Calculated properties

Q: What does DFT-r2SCAN give for GdNpRu2 (P4/mmm)?
A: The volume is 19.7 A^3/atom.

Q: What does DFT-r2SCAN give for orthorhombic FeNiB (Ima2)?
A: The volume is 8.9 A^3/atom.

Q: What does DFT-r2SCAN give for Ta₄AlC₃ MAX phase?
A: The stiffness coefficient c11 is 465 GPa, the stiffness coefficient c12 is 156 GPa, the stiffness coefficient c13 is 152 GPa, the stiffness coefficient c33 is 396 GPa and the stiffness coefficient c44 is 183 GPa.

Task: estimate the DFT-r2SCAN result for tetragonal ScRh₂B₂ (I4/mmm).
Answer: absorption cross section per particle volume (C_abs/V) for a small sphere immersed in water, 400 to 700 nm 17 μm²/μm³ and absorption cross section per particle volume (C_abs/V) for a small sphere immersed in water, 700 to 1350 nm 5.2 μm²/μm³